Computed values

compound & system & theory & remark & mean energy of the Hf d level in the conduction band (above the valence band edge) [eV] & bottom of the Hf d level in the conduction band (above the valence band edge) [eV] & top of the Hf d level in the conduction band (above the valence band edge) [eV] & filling of the Hf d level in the conduction band [%] & share on Hf of the Hf d level in the conduction band [%] \\
\hline
heavily hafnium-doped β-Ga2O3 (C2/m) with dopants occupying 8.33% of the gallium sites (3.2×10²¹ atoms/cm³) & periodic supercell, dopant charge state q = 0, site next to 6 O, undoped r2SCAN cell parameters, SOC not included & DFT-r2SCAN & not checked against measurements & 6.07 & 5.55 & 6.65 & 0.0 & 57 \\